Simulation summary

crystal, space group, method, enthalpy of formation [eV atom⁻¹]
SrPt2Zn3, P6/mmm, GGA-PBEsol, -0.58
C10H12P2O4, "P-1, triclinic", r2SCAN+D3(BJ), -0.29